DFT results

Crystal; Space group; Case; Functional; Remark; Conduction band minimum below the vacuum level [eV]
Sn2Ge2Se5S3; -; nanosheet; HSE06@PBE; doubtful; 5.4
beta-NaFeO2-type zinc germanium dinitride(100) surface; -; slab thickness = 5.5 Å; HSE06@PBE; -; 4.0
LuYO3; P3m1; (11-20) surface, 7.2 Å film; GGA-PBEsol; -; 1.7
tiemannite (mercuric selenide); -; (110) slab, slab thickness = 6.6 Å; TPSS; -; 4.6
SnSi2Ge3(010) surface; Imm2; 6.1 Å thick hydrogen-passivated film; HSE06@PBE; -; 3.0
SnHfO4(100) surface; Cmmm; slab thickness = 13.6 Å; GGA-PBE; -; 6.0
Ga3PAs2(11-20) surface; P3m1; slab thickness = 7.9 Å; GGA-PBEsol; -; 4.1
Al2InGaTeSe3; -; sheet; r²SCAN+rVV10; doubtful; 3.9